Computed values

1. 3C-SiC [F-43m, No. 216], B<sub>C</sub>-B<sub>Si</sub> pair, 3C polytype, charge +1, spin 1/2, about Cs symmetry, nucleus: C with 4 Si at 1.88 to 1.91 Å, 2.96 Å from the atom with the most spin, mean of 2 alike: HSE06 (remark: probably depends on the cell's size) smallest-magnitude principal value of the ¹³C hyperfine tensor 1.34 MHz, intermediate-magnitude principal value of the ¹³C hyperfine tensor 1.64 MHz, largest-magnitude principal component of the carbon-13 HFC tensor 14.4 MHz, core spin-polarisation contribution to the ¹³C Fermi contact term -4.67 MHz